Calculated properties

Q: What does r²SCAN on HSE06 geometries give for a defect pair of C substituting for O and a H interstitial defect in baddeleyite (zirconia) (charge 0, spin 1/2, on the O site with 3 Zr at a mean 2.09 Å, about C1 symmetry, nucleus: Zr with 6 O at 2.04 to 2.29 Å and 1 C at 2.33 Å, 2.33 Å from the atom with the most spin) (remark: this charge is never the stable one)?
A: The quadrupole interaction constant eQV_zz/h for zirconium-91 is -23.7 MHz and the spin density integrated over the atom's Voronoi cell is 0.043 electrons.